First-principles data

At the SevenNet-l3i5 (machine-learned potential) level, a neutral N vacancy in BN (Fmm2) (in the nitrogen-rich limit, using a cell of 24 atoms) (remark: doubtful: it includes the strain energy of another functional's geometry) shows a formation energy of 6.50 eV.
At the PET-OMAD-S (machine-learned potential) level, a neutral Zn-on-Pd antisite defect (next to 3 La, 3 Pd and 6 Zn) in Zn5Pd5YLa (P3m1) (supercell size: 36 atoms, reference: pure elements) shows a formation energy of 0.66 eV.
At the LAK level, a neutral N interstitial in WMo2C3 (P-6m2) (24-atom cell, from the pure elements) (remark: doubtful: it includes the strain energy of another functional's geometry) shows a formation energy of 4.46 eV.
According to BLYP, a neutral C vacancy (6-fold site) in rhombohedral Al4C3 (R-3m) (under -1.5% of biaxial strain in the (0001) plane, 28-atom cell, C-rich) (remark: doubtful: it includes the strain energy of another functional's geometry) has a formation energy of 3.21 eV.